| Crystal | Space group | Case | Theory | Computed HOMO-LUMO gap [eV] |
|---|---|---|---|---|
| Ga3As2Sb | P3m1 | Se substituting for Sb (site 1 of 2), 1 in 6 | DFT-PBEsol | 0.000 |